Calculated properties

At the HSE06 level, a vacancy of Mg in MgO (space group Fm-3m) (charge +1, spin 3/2, about C2v symmetry, nucleus: Mg with 6 O at 2.01 to 2.23 Å, 2.23 Å from the atom with the most spin, mean of 3 alike) (remark: HSE06, which gave the structure, may spread the hole too far; the isotropic part lacks core polarization) shows an isotropic HFCC of magnesium-25 of 1.90 MHz and a ²⁵Mg axial hyperfine parameter b (A∥ = a + 2b) of -0.27 MHz.